Calculated properties

Compound & Method & Remark & Distance to the nearest H atom (at its lowest site) [Å] & Height above the clean surface's outermost atom (at its lowest site) [Å] & Bader charge (at its lowest site) [e] & Magnitude of its Hirshfeld spin moment (at its lowest site) [μB] \\
\hline
single Cu adatom on diamond(111), with one H on each top C atom & r2SCAN+rVV10 & a lower site between the capping atoms may have been missed & 2.08 & 1.53 & -0.02 & 0.75 \\
single Cr adatom on H-terminated Si(111) (one H per surface Si atom) & r2SCAN+rVV10 & may depend on the cell and k-mesh & 2.06 & -0.41 & 0.83 & 4.18 \\